First-principles data

rev-vdW-DF2 with spin-orbit coupling predicts that monolayer boron phosphide on a polar monolayer of CuInP2Se6 (2×2 on 1×1 cells, the polar layer strained to fit, as the polar layer's dipole switches from away from boron phosphide to toward it) (remark: not checked against measurements) has a change in the valence band offset (boron phosphide's edge minus the polar layer's) of -0.265 eV, a change in the conduction band offset (boron phosphide's edge minus the polar layer's) of -0.408 eV and a change in the mean electrostatic potential at boron phosphide's atoms relative to the polar layer's of 0.295 V.